HCOOH* → HCOO* + H* on Ir(211) with 1.6 hfac ligands per nm² preadsorbed, 1.82 nm² cell, hfac: hexafluoroacetylacetonate; harmonic transition-state theory on r2SCAN+rVV10//rev-vdW-DF2 (remark: the same calculation in rev-vdW-DF2 missed its lab check on clean surfaces' barriers; any barrier to entering the layer is left out); log10 of the reaction probability per collision from the gas (300 °C, if the layer doesn't block it) 0.0
reaction Co(Me-amd)2* → Co(CH3NC(CH2)NCH3)(Me-amd)* + H* on Si-terminated CoSi2(111) precovered with 8.1 H per nm², 1.49 nm² cell, Me-amd: N,N'-dimethylacetamidinate; harmonic transition-state theory on optB88-vdW//rev-vdW-DF2 (remark: the same calculation in rev-vdW-DF2 missed its lab check on clean surfaces' barriers; the layer has a lower arrangement that the search missed; may be too fast, as any rise to the separated fragments isn't counted); log10 of the reaction probability per collision from the gas (300 °C, if the layer doesn't block it) 0.0
reaction AlH3(N(CH3)3)* → AlH3* + N(CH3)3* on Al/Co-terminated CoAl(110) precovered with 6.6 Cl per nm², simulation cell of 0.91 nm² in the surface plane; harmonic transition-state theory on rev-vdW-DF2 (remark: this method missed its lab check on clean surfaces' barriers; no saddle was found on the path; may be too fast, as any rise to the separated fragments isn't counted); log10 of the reaction probability per collision from the gas (300 °C, if the layer doesn't block it) 0.0
reaction Mo((CH3)3CN)2(N(CH3)2)2* → Mo((CH3)3CN)2(CH3NCH2)(N(CH3)2)* + H* on Si-terminated tetragonal MoSi2(112) precovered with 4.8 Cl per nm², simulation cell of 1.65 nm² in the surface plane; harmonic transition-state theory on r2SCAN+rVV10//rev-vdW-DF2 (remark: the same calculation in rev-vdW-DF2 missed its lab check on clean surfaces' barriers; the surface itself rearranges; the layer rearranges into a higher form than its reference, and a lower one may exist; any barrier to entering the layer is left out; may be too fast, as any rise to the separated fragments isn't counted); log10 of the reaction probability per collision from the gas (300 °C, if the layer doesn't block it) -9.1
MoH2Cp2* → MoH2(Cp)* + (Cp)* on Mo(321) precovered with 10.8 H per nm², simulation cell of 1.67 nm² in the surface plane; harmonic transition-state theory on RPBE//rev-vdW-DF2 (remark: may be too fast, as any rise to the separated fragments isn't counted); log10 of the reaction probability per collision from the gas (300 °C, if the layer doesn't block it) -1.9
the reaction BH3* → BH2* + H* on Rh(211) precovered with 1.7 hfac per nm², 1.78 nm² cell, hfac: hexafluoroacetylacetonate; harmonic transition-state theory on RPBE//rev-vdW-DF2 (remark: the layer has a lower arrangement that the search missed; the search may have missed a lower arrangement of the layer; any barrier to entering the layer is left out); log10 of the reaction probability per collision from the gas (300 °C, if the layer doesn't block it) 0.0
N₂H₄* dissociation to 2 NH₂* on Ru(0001) pre-covered with 11.8 F atoms/nm², simulation cell of 1.02 nm² in the surface plane; harmonic transition-state theory on r2SCAN+rVV10//rev-vdW-DF2 (remark: the same calculation in rev-vdW-DF2 missed its lab check on clean surfaces' barriers; any barrier to entering the layer is left out); log10 of the reaction probability per collision from the gas (300 °C, if the layer doesn't block it) 0.0
Al(CH₃)₃(a) → Al(CH₃)₂(a) + CH₃(a) on Al-terminated Al₃Ti(110) with 3.6 adsorbed CH₃CH(CH₃)O per nm², simulation cell of 1.4 nm² in the surface plane; harmonic transition-state theory on RPBE//rev-vdW-DF2 (remark: the saddle has no imaginary mode on a rigid slab; the layer rearranges into a higher form than its reference, and a lower one may exist); log10 of the reaction probability per collision from the gas (300 °C, if the layer doesn't block it) -26.1
RhCl₃* → RhCl₂* + Cl* step on RhSi(011) with Si termination, MnP prototype, axes b < a < c, and 20.2 Rh per nm² preadsorbed, simulation cell of 1.58 nm² in the surface plane; harmonic transition-state theory on RPBE//rev-vdW-DF2 (remark: the saddle is mainly another motion than the bond's breaking; may be too fast, as any rise to the separated fragments isn't counted); log10 of the reaction probability per collision from the gas (300 °C) 0.0
the reaction RuCl2(CO)3* → RuCl(CO)3* + Cl* on Al-terminated RuAl(100) precovered with 13.0 H per nm², 1.07 nm² cell; harmonic transition-state theory on optB88-vdW//rev-vdW-DF2 (remark: the same calculation in rev-vdW-DF2 missed its lab check on clean surfaces' barriers; the layer rearranges into a higher form than its reference, and a lower one may exist; any barrier to entering the layer is left out; may be too fast, as any rise to the separated fragments isn't counted); log10 of the reaction probability per collision from the gas (300 °C, if the layer doesn't block it) 0.0
the reaction Ni(acac)2* → Ni(acac)* + acac* on Ni/Si-terminated NiSi(111) precovered with 3.9 CH3 per nm², 1.54 nm² cell, acac: acetylacetonate; harmonic transition-state theory on r2SCAN+rVV10//rev-vdW-DF2 (remark: the same calculation in rev-vdW-DF2 missed its lab check on clean surfaces' barriers; the path may rise further; a lower path may have been missed; any barrier to entering the layer is left out; only an estimate, as no saddle converged; may be too fast, as any rise to the separated fragments isn't counted; DFT didn't follow the whole path); log10 of the reaction probability per collision from the gas (300 °C, if the layer doesn't block it) 0.0
reaction Ni(CH2CHCH2)(Cp)* → Ni(Cp)* + CH2CHCH2* on Ni-terminated δ-Ni2Si(100) (axes b < a < c) precovered with 1.9 CH2CHCH2 per nm², simulation cell of 1.05 nm² in the surface plane; harmonic transition-state theory on optB88-vdW//rev-vdW-DF2 (remark: the same calculation in rev-vdW-DF2 missed its lab check on clean surfaces' barriers; the layer rearranges into a higher form than its reference, and a lower one may exist; no saddle was found on the path; may be too fast, as any rise to the separated fragments isn't counted); log10 of the reaction probability per collision from the gas (300 °C, if the layer doesn't block it) 0.0